AgCu2Sb2Sr(10-10) (P-3m1, no. 164), 11.4 Å slab
functional: HISS
remark: doubtful: it includes the strain energy of another functional's geometry
surface energy σ: 0.75 J/m²

In5S7(110) (C2/m, no. 12), 7.2 Å slab
functional: r²SCAN+SOC
electron affinity: 4.98 eV

AlBN2 (P3m1, no. 156), neutral B monovacancy (VB), 36-atom supercell, referenced to the pure elements
functional: PBEsol
remark: doubtful
defect formation energy: 6.59 eV

LuO4Y, thin (010)-oriented layer, thickness ≈ 7 Å, indices referred to the ordered cell, Dy substituted for the outermost Lu
functional: PBEsol
ionization potential: 3.29 eV